Simulation summary

Compound & Case & Theory & Remark & μ_Mg (Hirshfeld) [μ_B] & net magnetic moment (spin) [μ_B] \\
\hline
isolated Mg atom on substrate-free 1T-TiS2 single layer with a cross-layer S vacancy pair on nearest-neighbour top and bottom sites & at the relaxed adatom position & r2SCAN+rVV10 & the spin state depends on the k-mesh & 0.04 & 5.98 \\